Within HSE06 hybrid DFT, La on the Sr site (LaSr) in Zn2Ca2Sr [C2/m] (on 1 of 5 sublattice sites) is found to have an electronic DOS in a window of about ±0.4 eV centered on the Fermi energy of 0.700 states/eV per atom. Within r2SCAN meta-GGA, Sn4Fe4Ru3OsZr4 [P-43m] is found to have an average volume per atom of 15.9 A^3/atom. O on the N site (ON) in rocksalt ZrN [Fm-3m] (on 1 of 27 sublattice sites) was studied in DFT (PBEsol), where its substitution energy E_sub equals -1.42 eV. Within DFT (PBEsol), a (100)-oriented GaZnSr surface [Imm2] (4.6 Å thick film) is found to have an electronic DOS in a window of about ±0.2 eV centered on the Fermi energy of 0.718 states/eV per atom. A film with its surfaces parallel to the (010) planes of InCaBr3 (about 14 Å thick, with silver in place of the outermost indium) was studied in HISS+SOC, where its CBM depth below vacuum equals 2.89 eV. Within PET-OMat-S (machine-learned potential), Y on the Sn site (YSn) in rocksalt SnSe [Fm-3m] (on 1 of 16 sublattice sites) is found to have a substitution energy E_sub of -2.95 eV. Within HSE06 hybrid DFT, Zn4Cd2STe2Se3 [Cm] is found to have a mass density of 5.310 g/cm³, an average nearest-neighbor distance ⟨dNN⟩ of 2.498 Å, a length of lattice vector a of 21.85 Å, a lattice parameter b of 4.212 Å, a c-axis lattice parameter of 7.283 Å and a lattice parameter β (conventional cell) of 109.4 degrees. Within SevenNet-l3i5 (machine-learned potential), S substituting for F in LuF3 [Pm-3m] (1 in 24) is found to have a substitution energy E_sub of 6.19 eV. a (10-10)-oriented PtMo2C surface [P-3m1] (7.5 Å thick film) was studied in DFT-LDA, where its work function φ equals 4.61 eV. Within DFT (PBEsol), Zn2Zr3Sc2 [R3m] (remark: doubtful: the average over energy may be far from the value at the Fermi level itself, and can even change the other way) is found to have an electronic DOS in a window of about ±0.2 eV centered on the Fermi energy of 0.623 states/eV per atom. Within WC, Ge on the In site (GeIn) in SnInBaH [P3m1] (on 1 of 9 sublattice sites) is found to have a calculated E_gap (HOMO-LUMO) of 0.000 eV. The (110) surface of In5AlAs3Sb3 [Amm2] (8.2 Å film) was studied in HSE06 hybrid DFT, where its electronic DOS in a window of about ±0.2 eV centered on the Fermi energy equals 0.221 states/eV per atom. Within HSE06 hybrid DFT, Cr3Ca2O8 [C2/m] is found to have a largest on-site spin moment of 1.832 μB. Within r2SCAN meta-GGA, Al on the Zn site (AlZn) (site 1 of 2) in Zn2SiO4 [R-3] (on 1 of 12 sublattice sites) is found to have a length of lattice vector a of 13.95 Å, a c-axis lattice parameter of 9.293 Å, an average distance from the dopant site to its 4 nearest neighbors of 1.792 Å and a ΔV/V (per-atom volumes) of -0.040 %. Within DFT-LDA, a 2D sheet of SnFBr [P21/m] (1-layer) is found to have a calculated lowest direct band-gap energy E_dir of 2.853 eV. Within PBEsol+D3(BJ), CsTe2O6 [Fd-3m] is found to have an electronic DOS in a window of about ±0.4 eV centered on the Fermi energy of 0.062 states/eV per atom. Within DFT (PBEsol), Sn2BaO3 [Pca21] is found to have a formation energy from the elements of -1.85 eV/atom. Re substituting for Ti in TiCu2Al [Fm-3m] (1 in 8) was studied in r2SCAN meta-GGA, where its substitution energy E_sub equals 2.77 eV. Within HSE06 hybrid DFT, a (100)-oriented PtGeS surface [Pca21] (5.9 Å thick film) is found to have a CBM depth below vacuum of 4.42 eV. Within r2SCAN meta-GGA, Li3CuCl4 [R3m] is found to have an electron band mass of 0.47 mₑ. Within DFT-LDA, a sheet of PbZnTe2 [P3m1] (1 layer) (remark: doubtful) is found to have a CBM depth below vacuum of 4.62 eV. Within r²SCAN+rVV10, CrSb3Se4S4 [C2/m] is found to have a mass density of 4.995 g/cm³, an average nearest-neighbor distance ⟨dNN⟩ of 2.537 Å, a length of lattice vector a of 12.78 Å, a lattice parameter b of 7.376 Å, a c-axis lattice parameter of 7.467 Å and a lattice parameter β (conventional cell) of 125.6 degrees. Within DFT (PBEsol), TlCNS [Pbcm] is found to have a formation energy from the elements of 0.10 eV/atom. In experiments on it, the formation enthalpy is 6.8 kcal/mol (single crystal, 298 K). The (100) surface of LaAgSb2 [P4/nmm] (6.6 Å film) was studied in DFT (PBEsol) (remark: doubtful), where its electronic DOS in a window of about ±0.2 eV centered on the Fermi energy equals 0.593 states/eV per atom.